Simulation summary

amorphous multicomponent oxide with In, Ga and Zn cations in a mole ratio of 1:2:1, O atom (bonded to 1 In and 2 Ga; to 1 In, 2 Ga and 1 Zn without the defect; 3.79 Å from the defect) at an O vacancy (charge 0; the missing O was bonded to 1 In and 2 Ga; nearest metals In at 1.6 Å, Ga at 1.7 Å, Ga at 2.9 Å, In at 3.1 Å and Zn at 3.4 Å) by DFT (r2SCAN) (remark: not checked against measurements; a learned potential made the glass; includes a lasting rearrangement of the glass; with the core hole its sign may differ) → initial-state O 1s core-level binding energy shift relative to the O average in the defect-free film -0.32 eV, initial-state O 1s core-level binding energy shift relative to the same atom in the defect-free structure -0.22 eV
one Y atom on free-standing monolayer 1T-SnS2 with two S vacancies, one in each face and as close as they can be by rev-vdW-DF2 on r2SCAN+rVV10 geometries (remark: not checked against measurements) → through-sheet diffusion barrier from the deepest site 2.62 eV
aqueous-phase attack of the HF₂⁻ ion that cleaves the Si–N bond of SiF₃-N(SiH₃)₂ (a cluster representing silicon nitride), 3 further explicit waters, etchant at 1 mol/L, associative path by DLPNO-CCSD(T)/CBS//B3LYP-D4 plus ωB97M-V/SMD solvation (remark: this method missed its lab check; the change with temperature is unreliable; ωB97M-V's Si-N barriers are far below those from measured etch rates) → base-10 logarithm of the per-bond Eyring rate in s⁻¹ at 80 °C and an etchant concentration of 1 mol L⁻¹ 6.8
the gas-phase reaction CFCOH → CHF + CO by r2SCAN+rVV10//PBE0-D3(BJ) (remark: not checked against measurements) → reaction enthalpy at 298 K 70.7 kJ mol⁻¹
w-ZnS:Ca with Ca at 16.7% of cation sites, stress-free, one quasi-random Zn40Ca8S48 cell by DFT (r2SCAN) (remark: not checked against measurements) → basal-plane static dielectric constant at fixed strain 8.41, ε33^S (static) 9.48, electronic dielectric constant in the basal plane 5.08, ε∞,∥ 5.16
single Sn_Rh defect on a site 2.2 Å under the stepped (211) surface of Rh by RPBE on rescaled rev-vdW-DF2 geometries (remark: the same calculation in rev-vdW-DF2 missed its lab check on pure metals) → energy to substitute tin for rhodium, with solid α-tin and solid rhodium as reservoirs -0.73 eV, segregation energy relative to the equivalent site 4.5 Å below the surface (negative if this site is favored) -0.38 eV
W(110) (clean surface), reaction Si2Cl6 → Si(SiCl3)Cl2* + Cl* at a full inhibitor layer of aniline (bound by aniline → C6H6N* + ½ H2; 2.0 per nm²), 1.48 nm² cell, gas at 10 Pa by transition-state theory on r2SCAN+rVV10 (remark: not checked against measurements; from a constrained structure, not a true saddle; other bonds change too; with estimated vibrations) → Arrhenius activation energy for reaction from the adsorbed state (400 °C) 0.14 eV, log10 of the prefactor of the reaction from the adsorbed state in s⁻¹ at 400 °C 13.2, log10(k/s⁻¹) from the adsorbed state at 400 °C 12.1, log10 of the rate constant of the reverse reaction in s⁻¹ at 400 °C 12.3, log₁₀ of the forward reaction rate per surface site (s⁻¹) at 400 °C, back reaction ignored 4.1
gas-phase reaction RuCp2 + Si(NH2)4 → Ru(NHSi(NH2)3)Cp + CpH, second reactant: a molecular model of an amino group; surface modeled: silicon nitride by PW6B95-D3(BJ)//ωB97X-D3(BJ) (remark: not checked against measurements; the new group bends back onto the metal, which a surface may not allow) → enthalpy of reaction at 298 K 207.9 kJ mol⁻¹
reaction MnOF(g) → MnF(g) + O(g) by PBE0-D3(BJ)//ωB97X-D3(BJ) (remark: not checked against measurements) → bond dissociation energy at 0 K 3.95 eV
H-precovered AlN(0001), reaction GaH(g) + H* → GaH2* (insertion in a surface bond) at a surface Al atom, H on three top atoms in four, 1.00 nm² cell by transition-state theory on r2SCAN+rVV10 (remark: not checked against measurements) → log10(k/s⁻¹) from the adsorbed state at 1100 °C 8.7, log10(k/s⁻¹) from the adsorbed state at 1350 °C 9.4, log10(k/s⁻¹) from the adsorbed state at 1600 °C 9.9
single substitutional Zn impurity in the surface plane of Cu(110) by rev-vdW-DF2 → Zn height above the topmost atoms of the clean surface 0.11 Å, displacement Δr of Zn from its nominal lattice site 0.11 Å, Zn–Cu nearest-neighbour distance 2.54 Å, q_Bader(Zn) 0.18 e, max. host atom displacement 0.01 Å
stack of monoclinic HfO2(010) between Mo(110) electrodes, interface 2 by hybrid DFT (HSE06) (remark: one small model of the interface; this method failed its lab check on electron barriers) → p-type Schottky barrier height (Fermi level to oxide VBM) 4.18 eV